Computed values

crystal; system; functional; remark; result
amorphous InGaZnO4 of low density (5.24 g/cm³); "interstitial H (charge 0; as H on metal; nearest metals In at 2.3 Å, Ga at 3.1 Å, In at 3.1 Å, Zn at 3.2 Å and In at 3.2 Å)"; HSE06 on r2SCAN geometries; "not checked against measurements; a learned potential made the glass; this form is never the stable one in HSE06"; "standard deviation σ of the entire In, Ga and H hyperfine pattern in ESR 33.5 mT; second-moment width √M2 of the full In, Ga and H ESR hyperfine envelope omitting the nucleus with the largest share of M2 23.0 mT; spin delocalization (participation ratio, fraction of the ~170-atom cell) 0.016"
amorphous mixed oxide of indium, gallium and zinc in the atomic proportions 1:3:2; "O vacancy (charge +1; the missing O was bonded to 3 Ga; nearest metals Ga at 1.9 Å, Ga at 1.9 Å, Ga at 2.1 Å, Ga at 3.5 Å and Ga at 3.6 Å)"; LAK on r2SCAN geometries; "not checked against measurements; a learned potential made the glass; this form is never the stable one in HSE06"; "standard deviation σ of the entire In, Ga and H hyperfine pattern in ESR 122.3 mT; second-moment width √M2 of the full In, Ga and H ESR hyperfine envelope omitting the nucleus with the largest share of M2 7.6 mT; spin delocalization (participation ratio, fraction of the ~170-atom cell) 0.026"
amorphous ternary oxide containing gallium and zinc in a mole ratio of 1 to 2; "O vacancy holding one H (charge 0; as H on metal; the missing O was bonded to 2 Ga and 2 Zn; nearest metals Ga at 1.8 Å, Zn at 2.6 Å, Zn at 2.8 Å, Zn at 3.3 Å and Ga at 3.4 Å)"; r2SCAN meta-GGA; "not checked against measurements; a learned potential made the glass; this form is never the stable one in HSE06"; "standard deviation σ of the entire In, Ga and H hyperfine pattern in ESR 57.1 mT; second-moment width √M2 of the full In, Ga and H ESR hyperfine envelope omitting the nucleus with the largest share of M2 0.3 mT; spin delocalization (participation ratio, fraction of the ~160-atom cell) 0.048"
Ga₂O₃ in the amorphous phase; "O vacancy (charge +1; the missing O was bonded to 3 Ga; nearest metals Ga at 1.9 Å, Ga at 2.2 Å, Ga at 2.6 Å, Ga at 2.7 Å and Ga at 2.9 Å)"; LAK on r2SCAN geometries; "not checked against measurements; a learned potential made the glass; this form is never the stable one in HSE06"; "standard deviation σ of the entire In, Ga and H hyperfine pattern in ESR 123.3 mT; second-moment width √M2 of the full In, Ga and H ESR hyperfine envelope omitting the nucleus with the largest share of M2 6.4 mT; spin delocalization (participation ratio, fraction of the ~180-atom cell) 0.026"
amorphous In-Ga-Zn oxide (In:Ga:Zn = 1:3:6); "interstitial H (charge 0; as H on metal; nearest metals Zn at 1.8 Å, Zn at 1.8 Å, Ga at 2.4 Å, Ga at 2.7 Å and Zn at 3.0 Å)"; r2SCAN meta-GGA; "not checked against measurements; a learned potential made the glass; the structure isn't a minimum in HSE06; this form is never the stable one in HSE06"; "standard deviation σ of the entire In, Ga and H hyperfine pattern in ESR 15.0 mT; second-moment width √M2 of the full In, Ga and H ESR hyperfine envelope omitting the nucleus with the largest share of M2 1.6 mT; spin delocalization (participation ratio, fraction of the ~150-atom cell) 0.049"